First-principles data

With r2SCAN+rVV10 fit to orders, we obtain for monoclinic sodium chromium chloride NaCrCl3 (space group Cc, monoclinic) (transition: Curie) a Curie-Weiss temperature by the fit to orders of 249 K. Measurements on FeO(OH) (β, I4/m) find a Curie-Weiss temperature of -640 K. With r2SCAN+U fit to orders, we obtain for goethite (iron(III) oxide-hydroxide) (space group Pnma, orthorhombic) (transition: Néel) a Curie-Weiss temperature by the fit to orders of -751 K, a magnon bandwidth by the fit to orders of 67 meV and a magnon speed by the fit to orders of 22.6 km/s. Calculations on tetragonal thallium iron palladium fluoride Tl2FePdF6 (space group P4/mmm, tetragonal) with r2SCAN+U fit to orders yield a Curie-Weiss temperature by the fit to orders of -304 K and a mean-field Néel temperature by the fit to orders of 1023 K. Calculations on RbFeO2 (space group I-42d) (transition: Néel) with r2SCAN fit to orders yield a Curie-Weiss temperature by the fit to orders of -2041 K, a magnon bandwidth by the fit to orders of 191 meV and a magnon speed by the fit to orders of 58.8 km/s. Calculations on tetragonal gadolinium mercury selenide Gd2HgSe4 (space group I-42d, tetragonal) (transition: Néel) with r2SCAN fit to orders yield a Curie-Weiss temperature by the fit to orders of -6 K and a magnon bandwidth by the fit to orders of 0.000 meV. Calculations on monoclinic lithium manganese chloride Li2MnCl4 (space group C2/m, monoclinic) (transition: Néel) with r2SCAN+rVV10 fit to orders yield a Curie-Weiss temperature by the fit to orders of -22 K. Calculations on trigonal cesium iron titanium oxide CsFeTiO4 (space group P321, trigonal) (transition: Néel) with r2SCAN+U fit to orders yield a Curie-Weiss temperature by the fit to orders of -1241 K, a magnon bandwidth by the fit to orders of 122 meV and a magnon speed by the fit to orders of 43.3 km/s. With r2SCAN+U fit to orders, we obtain for MnFeF5 (space group C2) (transition: Curie) a Curie-Weiss temperature by the fit to orders of -458 K and a magnon bandwidth by the fit to orders of 49 meV. Experiment gives MnVO3 (P-1) a Curie-Weiss temperature of -430 K (MnVO3 I, triclinic distorted ilmenite, dc susceptibility). Calculations on MnVO3 (space group P-1) (transition: Néel) with r2SCAN+U fit to orders yield a Curie-Weiss temperature by the fit to orders of -55 K. With r2SCAN+U fit to orders, we obtain for rhombohedral manganese tungsten oxide Mn3WO6 (space group R3, rhombohedral) (transition: Curie) a Curie-Weiss temperature by the fit to orders of -179 K. Experimentally, YTiO3 (Pnma) has a Curie-Weiss temperature of 33 K (magnetic susceptibility). With r2SCAN+U fit to orders, we obtain for perovskite YTiO3 (space group Pnma, orthorhombic) (transition: Curie) a Curie-Weiss temperature by the fit to orders of 76 K, a magnon bandwidth by the fit to orders of 75 meV and a spin-wave stiffness by the fit to orders of 100 meV Å². With r2SCAN+U fit to orders, we obtain for tetragonal nickel palladium fluoride NiPdF4 (space group I41md, tetragonal) a Curie-Weiss temperature by the fit to orders of -214 K, a magnon speed by the fit to orders of 14.6 km/s and a mean-field Néel temperature by the fit to orders of 167 K.